Calculated properties

intermediate of the gas-phase silylation Cu(dmap)2 + SiH2Cl2 → Cu(SiHCl2)(dmap) + Hdmap, doublet, whose only reacting bonds are the old Cu-O and the new H-O; Hdmap: 1-dimethylamino-2-propanol, dmap: 1-dimethylamino-2-propoxide; ωB97X-D3(BJ); length of the Cu–N bond that is cleaved in the reaction: 2.05 Å; Mayer bond order (MBO) of the Cu–N bond cleaved during the reaction: 0.85; length of the H–Si bond that is cleaved in the reaction: 2.13 Å; Mayer bond order (MBO) of the H–Si bond cleaved during the reaction: 0.38; Cu–Si separation for the bond created by the reaction: 3.63 Å; MBO(Cu–Si) for the bond formed during the reaction: 0.03